DFT results

- Y3Pd3Cu2 in No. 63: r2SCAN nearest neighbours (Pd–Cu) 2.51 Å, nearest neighbours (Y–Pd) 2.87 Å, nearest neighbours (Y–Cu) 2.91 Å
- Y4C2F in Imma: r2SCAN mean interband ε2 from 800 to 2500 nm 8.3
- ordered Mg2.5Zn0.5Pd in No. 55: r2SCAN interband ε2 (3 eV) 7.4, interband ε2 (5 eV) 3.1
- C17H17N3OS in No. 2: r²SCAN+rVV10 electron density of states mass 5.7 m_e, effective density of conduction states at 300 K 3.4e+20 per cm³, distance to the next conduction band 0.00 eV, hole mass 9.7 m_e, hole density of states mass 6.6 m_e, effective density of valence states at 300 K 4.3e+20 per cm³
- SrLaAuTe3 in Pnma: r²SCAN+rVV10 shifted to the HSE06 gap refractive index at 589 nm (along a) 3.53, refractive index at 589 nm (along b) 3.59, refractive index at 589 nm (along c) 3.57
- ordered ScIn0.75Al0.25 in No. 123: r2SCAN elastic constant (C11) 108 GPa, elastic constant (C12) 53.5 GPa, elastic constant (C13) 57.8 GPa, elastic constant (C33) 116 GPa, elastic constant (C44) 66.1 GPa, elastic constant (C66) 54.2 GPa
- Zr2Ni in No. 12: r2SCAN resistivity times mean free path along worst axis 20.2 ×10⁻¹⁶ Ω m²
- HfAu9 in No. 12: r2SCAN permittivity at 633 nm (ε1) -8.4, permittivity at 633 nm (ε2) 19
- Ta4BTe5 in C2/m: r2SCAN nearest neighbours (Ta–B) 2.17 Å, nearest neighbours (Ta–Te) 2.76 Å
- LaScGa6 in No. 123: r2SCAN shear modulus 39.0 GPa, Young's modulus 98.9 GPa, Poisson ratio 0.27, density 6.41 g/cm³, hydrostatic bulk modulus 70.7 GPa, universal anisotropy index 0.05
- Na3TbBi2Se6 in C2/m: r²SCAN+rVV10 hole mass (at 4° from a) 0.30 m_e, hole mass (along b) 0.81 m_e, hole mass (at 4° from the normal to the ab plane) 1.5 m_e
- Ti6WAl5 in No. 65: r2SCAN states at Fermi level with spin-orbit coupling 0.86 per eV per atom, cohesive energy with spin-orbit coupling 4.80 eV/atom
- C15 TmIr2: r2SCAN electrons per atom (filled shells, Tm 5d) 2.1, band centre from the Fermi level (filled shells, Tm 5d) -3.11 eV, electrons per atom (filled shells, Ir 5d) 7.9, band centre from the Fermi level (filled shells, Ir 5d) -3.17 eV
- BaCuInP2 in C2/m: r2SCAN mean electron effective mass 0.31 m_e
- GeSiON2 in P21: r2SCAN energy above hull 50 meV/atom, cohesive energy 5.43 eV/atom, density 3.75 g/cm³
- MgUI6 in No. 162: r²SCAN+rVV10 formation energy -1.10 eV/atom
- CsKO in No. 160: r²SCAN+rVV10 nearest neighbours (K–O) 2.63 Å, nearest neighbours (Cs–O) 2.85 Å
- C8H4N8 in No. 4: r²SCAN+rVV10 electron mass (at 22° from a) 9.9 m_e, electron mass (along b) 11 m_e, electron mass (along [101]) 18 m_e
- SrPd4Ga2 in No. 136: r2SCAN states at the Fermi level per eV per atom of its element (Sr 4d) 0.38, states at the Fermi level per eV per atom of its element (Pd 4d) 0.24, states at the Fermi level per eV per atom of its element (Ga 4s) 0.092, states at the Fermi level per eV per atom of its element (Ga 4p) 0.54
- Sc2CuIn in No. 225: r2SCAN unscreened plasma energy of free electrons 3.17 eV, lowest plasmon 12.72 eV, sunlight absorbed by an opaque piece 50 %, daylight through a 10 nm film 33 %, mean interband ε2 from 800 to 2500 nm 24
- Ti5Ni4P4 in No. 87: r2SCAN unscreened plasma energy of free electrons 2.82 eV, least unscreened plasma energy over polarisations 2.59 eV, lowest plasmon 20.26 eV, sunlight absorbed by an opaque piece 45 %, daylight through a 10 nm film 28 %, width of hyperbolic range 0.00 eV
- Mg4NbPd5 in No. 123: r2SCAN wavelength (dip in reflectance) 700 nm, reflectance (dip in reflectance) 64 %
- VWRuPt in No. 47: r2SCAN interband ε2 (0.5 eV) 56, interband ε2 (0.75 eV) 32, interband ε2 (1 eV) 24, interband ε2 (1.25 eV) 26, interband ε2 (1.5 eV) 32, interband ε2 (2 eV) 36
- Er3CuGeS7 in No. 173: r2SCAN mean electron effective mass 0.67 m_e